Computed values

Calculations on the HfTa₂C₃ (10-10) surface (space group P-3m1) (5.5 Å film) with DFT (PBEsol) yield a density of states within about 0.2 eV of the Fermi energy of 0.551 states/eV per atom.
With DFT (PBEsol), we obtain for the PtCuAl₄ (110) surface (space group Cmme) (8.9 Å film) a density of states within about 0.2 eV of the Fermi energy of 0.404 states/eV per atom.